PdCdLi$_{2}$ (Fm-3m), neutral Pd-site vacancy (VPd), simulation box of 32 atoms by WC => density of states within about 0.4 eV of the Fermi level 0.330 states/eV per atom